Within r2SCAN+D3(BJ)-ATM, a sheet of Sn5S8Se2 (C2/m) (2 layers) is found to have an E_vac − E_CBM of 5.20 eV.
Within PBEsol, the Ti4CrGe3 (101) surface (I4/mcm) (11.0 Å thick film) (remark: doubtful) is found to have an electronic density of states near the Fermi level (within about 0.2 eV) of 0.984 states/eV per atom, a spin polarisation near the Fermi level of -0.59 % and a maximum spin magnetic moment on a single atom of 1.460 μ_B.